Calculated properties

r2SCAN+rVV10 predicts that butanethiol adsorbed on bare cubic TaN(100), distorted (1.54 nm² cell) (remark: a structure isn't fully relaxed; the ideal slab's distortion is peculiar to this cell) has a minimum S(molecule)–Ta(surface) distance of 2.63 Å and a Bader charge of the adsorbate of -0.03 e.